formula & symmetry & system & method & density of states N(E) averaged over approximately E$_{F}$ ± 0.4 eV [states/eV per atom] \\
\hline
monoclinic Sc$_{5}$ZrRu$_{6}$ & C2/m & substitutional Y impurity at the Sc site (site 3 of 3), sublattice concentration 1/10 & r²SCAN & 0.729 \\
trigonal Hf$_{2}$NbC$_{3}$ & P$\bar{3}$m1 & - & r2SCAN+rVV10+SOC & 0.237 \\